Computed values

formula & symmetry & case & theory & result \\
\hline
RuSi$_{0.233}$Hf$_{0.767}$ & #221 & randomly mixed alloy & r2SCAN meta-GGA & mean nearest-neighbor Ru–Si bond distance 2.69 angstrom; mean nearest-neighbor Ru–Hf bond distance 2.76 angstrom \\
Gd0.125Y0.875TaO4 & C2/c & random alloy & r2SCAN meta-GGA & mean nearest-neighbor Gd–O bond distance 2.39 angstrom; mean nearest-neighbor Y–O bond distance 2.36 angstrom \\